Formula, Symmetry, System, Method, Remark, Result
"EtSH adsorbed on bare θ-TaN(0001), ending in Ta", -, "coverage 1.12 per nm², intact", r2SCAN+rVV10, "the surface is metastable, as it has a lower form; at best metastable, as a reacted form is lower in r2SCAN+rVV10", minimum S-Ta distance between adsorbate S and surface Ta 2.45 angstrom; largest change in sulfur-hydrogen bond length on adsorption 0.033 angstrom; largest change in sulfur-carbon bond length on adsorption 0.022 angstrom
"bare Ru(0001) against ZrO2(-111) (monoclinic, hydroxylated, 4.5 bridging OH per nm²)", -, "initial uptake of bis(ethylcyclopentadienyl)ruthenium after the inhibitor trimethoxy(propyl)silane (100 Pa; a full layer wherever it stays), partial pressure of the precursor: 10 Pa", transition-state theory on r2SCAN+rVV10 (no better than guessing on published processes), "this method missed its lab check on sticking probabilities; first steps on ideal surfaces, not a film's selectivity; this approach missed its lab check on selectivity; uptake on Ru(0001) is rough; uptake on ZrO2 may be too low", log10 of the uptake rate ratio of Ru(0001) to ZrO2 at 150 °C 38.9; log10 of the uptake rate ratio of Ru(0001) to ZrO2 at 250 °C 31.5; log10 of the uptake rate ratio of Ru(0001) to ZrO2 at 350 °C 26.5
amorphous InGaZnO4 (cooled at 270 K/ps), -, "Zn atom (bonded to 3 O; 3.43 Å from the defect) at interstitial H (charge -1; as H on metal; nearest metals In at 1.7 Å, Zn at 3.0 Å, Ga at 3.2 Å, Zn at 3.4 Å and Zn at 3.5 Å)", LAK on r2SCAN geometries, such values missed their lab check; a learned potential made the glass; usually not the lowest form at this charge, nuclear quadrupole coupling constant C_Q of ⁶⁷Zn 49.5 MHz
N on O's site in amorphous Ga-Zn oxide (Ga:Zn = 5:1), -, "at an O site originally bonded to Ga at 1.80 Å, Ga at 1.83 Å, Zn at 2.03 Å, Fermi level at the conduction band minimum, against ½N2 and ½O2", hybrid DFT (HSE06), "a learned potential made the glass; not checked against measurements, and a related check on crystals missed; a single hole may be bound too weakly; one site in one model", "defect formation energy, q = 0 4.92 eV"
borophosphosilicate glass with a 3:2:14 molar ratio of boron to phosphorus to silicon (model composition Si28B6P4O75), -, "one HCl molecule, at the bottleneck of one simulation cell, centered 1.49 Å from the nearest atom of the unperturbed glass, shortest guest–host contact H···O 1.97 Å", transition-state theory on r2SCAN+rVV10, "not checked against measurements; the glass is a bond-switching model; for the intact gas, which may also react with the glass; the gas reacts beyond the saddle; uncertain by an order of magnitude or more; a real film may be far more permeable", log10 P at 200 °C for that cell (dilute-gas permeability P in mol/(m·s·Pa)) -34.6; log10 P at 400 °C for that cell (dilute-gas permeability P in mol/(m·s·Pa)) -28.8; log10 P at 900 °C for that cell (dilute-gas permeability P in mol/(m·s·Pa)) -22.9
wurtzite Zn0.67Mg0.33O with 4.17% Sr on the cation sublattice, -, "fully relaxed, single Zn30Mg16Sr2O48 SQS", DFT-PBEsol, the same calculation in r2SCAN+rVV10 missed its lab check, ε∞ (E ⊥ c) 4.06; ion-clamped dielectric constant parallel to c 4.15
the gas-phase dissociative electron attachment e⁻ + AlCl(OiPr) → AlCl⁻ + OiPr, -, -, CCSD(T)//ωB97X-D3(BJ), not checked against measurements, "Eth (thermochemical, 0 K) 2.78 eV"
Si2N2O, Cmc21, "vacancy of O next to a vacancy of Si, charge 0, spin 1, about C1 symmetry, nucleus: Si with 1 O at 1.64 Å and 3 N at 1.71 to 1.74 Å, 4.55 Å from the atom with the most spin", hybrid DFT (HSE06), the ground state is unsure; the isotropic part lacks core polarization, isotropic HFCC of ²⁹Si 9.26 MHz; ²⁹Si dipolar hyperfine coupling T (A∥ = a_iso + 2T) -0.97 MHz
HfO2 (Pca2₁), -, (011) layer biaxially strained by -3%, DFT-PBEsol, not checked against measurements, theoretical band gap 4.30 eV
GaI3 adsorbed on bare Cu(111), -, "coverage 1.14 per nm², intact", r2SCAN+rVV10, "partly dissociated, with a bond stretched by over 18%; at best metastable, as a reacted form is lower in r2SCAN+rVV10", minimum I-Cu distance between adsorbate I and surface Cu 2.73 angstrom; largest change in gallium-iodine bond length on adsorption 0.530 angstrom
gaseous IF, -, name: iodine monofluoride, ωB97X-D3(BJ), -, E_ZPE 0.040 eV; harmonic wavenumber (ωe) 643 cm-1
3C-CSi, F-43m, "vacant Si site adjacent to a substitutional N impurity at the C site, 3C polytype, charge 0, spin 3/2, about C3v symmetry, nucleus: Si with 4 C at 1.88 to 1.89 Å, 4.6 Å from the atom with the most spin, mean of 3 alike", DD-PBE0 on HSE06 geometries, a state with opposed spins is lower; not HSE06's ground state; the isotropic part lacks core polarization, isotropic HFCC of ²⁹Si -2.09 MHz; ²⁹Si dipolar hyperfine coupling T (A∥ = a_iso + 2T) -0.48 MHz